Crystal  Space group  System  Functional  Remark  Result
SrRu2O6  P-31m  In substituting for Ru, 16.7% In  r2SCAN  doubtful: the cells may be in different spin or electronic states, so their differences needn't come from the stated change  unit cell dimension a 5.273 angstrom; lattice parameter c 5.231 angstrom; change in average atomic volume 2.902 %
rhombohedral Mg3ZnIn4As4Se4  R3m  -  SOGGA  -  excess enthalpy over a mechanical mixture of R3m ZnInAsSe and R3m MgInAsSe 2.127 meV per atom